First-principles data

Task: estimate the r²SCAN result for the (10-14) surface of DyZnPO in R-3m.
Answer: surface energy per unit area 0.7 J/m²

Q: What does HSE give for PdP2 in C2/c, monoclinic?
A: The calculated min. direct gap is 1.39 eV and the calculated band gap with SOC is 0.99 eV.
Experiment gives it a band gap of 0.65 eV.

Q: What does the study of a defect (r2SCAN, against HSE06's band edges, with one trapped carrier's self-interaction removed) give for interstitial Zn in LuTa3O9 in P21/m?
A: The mid-gap defect formation energy in the most favourable chemical-potential limit is -2.08 eV and the ΔEf of the interstitial (EF at mid-gap, μ of the pure element) is -2.08 eV.

Task: estimate the r²SCAN result for ZnBeSi2N4 in Pc, monoclinic.
Answer: self-trapped hole (STH) binding energy 0.11 eV and position of the hole polaron level relative to the valence band edge 0.62 eV